Calculated properties

When a free-standing (111) film of 3 cation layers cut from polar orthorhombic (Pca21) ZrO2 (polar axis c, with 4 × (O replaced by 2 F) on each face per 46 Å² cell) is calculated with r2SCAN+rVV10 (remark: not checked against measurements), the energy of the crystal that it was cut from relative to the bulk monoclinic (P21/c) phase is 34.8 meV per cation.
When an isolated slab with 8 metal-atom layers built from bulk P42/nmc HfO₂ in the (112) orientation (2 O removed from each face of the 36 Å² slab cell with 2 F added for each one, indexed using cell edges of 3.6, 3.6 and 5.2 Å) is calculated with r2SCAN+rVV10 (remark: not checked against measurements), the energy of the crystal that it was cut from relative to the bulk monoclinic (P21/c) phase is 127.8 meV per cation.
When an unsupported (101) nanosheet comprising 3 cationic layers of orthorhombic Pca21-Hf₀.₅Zr₀.₅O₂ (polar axis: c, ordering: alternate Hf and Zr planes, adsorbates: none, face labels: by as-cut polarization) is calculated with PBEsol on r2SCAN+rVV10 geometries (remark: not checked against measurements), the energy of the crystal that it was cut from relative to the bulk monoclinic (P21/c) phase is 55.2 meV per cation.